First-principles data

We ran DFT (r2SCAN) on stannite SnCdCu2S4 [I-42m] (at 3 gigapascals) (remark: without LO-TO splitting) and found that its highest Γ-point phonon frequency is 365 1/cm.
When ordered SnS1.5Te0.5 [Pmn21] is calculated with r2SCAN+rVV10 (remark: without LO-TO splitting), the highest Γ-point phonon frequency is 324 1/cm.
When Zn2ZrTiO6 [R3] is calculated with rigid-ion Morse (force field) (remark: without LO-TO splitting), the highest Γ-point phonon frequency is 844 1/cm.
We ran DFT-PBEsol on the vanadium nitride V3N [P6322] (remark: without LO-TO splitting) and found that its highest Γ-point phonon frequency is 713 1/cm.
When ordered Hg0.75Zn0.25Se [I-42m] is calculated with DFT (r2SCAN) (remark: without LO-TO splitting), the highest Γ-point phonon frequency is 201 1/cm.
When the Ag-Au compound Ag3Au5 [Amm2] is calculated with DFT (r2SCAN) (remark: without LO-TO splitting), the highest Γ-point phonon frequency is 160 1/cm.
When GaBa2O3Cl [P4/nmm] (in the unit cell of Ba2InO3Cl) is calculated with DFT (r2SCAN) (remark: without LO-TO splitting), the highest Γ-point phonon frequency is 635 1/cm.
When the calcium bismuth oxide CaBi2O6 [P-31m] (-1% biaxial strain parallel to (0001)) is calculated with DFT (r2SCAN) (remark: without LO-TO splitting), the highest Γ-point phonon frequency is 585 1/cm.
When the strontium yttrium oxide SrY2O4 [Cmcm] is calculated with PET-OMAD-S+D3(BJ) (machine-learned potential) (remark: without LO-TO splitting), the highest Γ-point phonon frequency is 607 1/cm.
We ran hybrid DFT (HSE06) on Mg2YFe2 [I4/mmm] (remark: doubtful: the run may have ended in a false, metastable or unconverged electronic or spin state; without LO-TO splitting) and found that its highest Γ-point phonon frequency is 298 1/cm.
When the Ti-Rh-Al compound TiRhAl2 [P-6m2] is calculated with BEEF-vdW (remark: without LO-TO splitting), the highest Γ-point phonon frequency is 339 1/cm.
When Cu2CdSiS2Se2 [Fmm2] (at 1 GPa) is calculated with DFT (r2SCAN) (remark: without LO-TO splitting), the highest Γ-point phonon frequency is 471 1/cm.
We ran DFT (r2SCAN) on In3ZnPTe4 [P1] (remark: without LO-TO splitting) and found that its highest Γ-point phonon frequency is 316 1/cm.
We ran DFT (LDA) on PbCs2Cl2At2 [I4/mmm] (remark: without LO-TO splitting) and found that its highest Γ-point phonon frequency is 142 1/cm.
We ran DFT-PBEsol on the La-Bi compound LaBi2 [Pnma] (remark: without LO-TO splitting) and found that its highest Γ-point phonon frequency is 124 1/cm.
When ordered Cd0.25Hg0.75S0.5Te0.5 [R3m] is calculated with PET-MAD-S 1.6 (machine-learned potential) (remark: without LO-TO splitting), the highest Γ-point phonon frequency is 265 1/cm.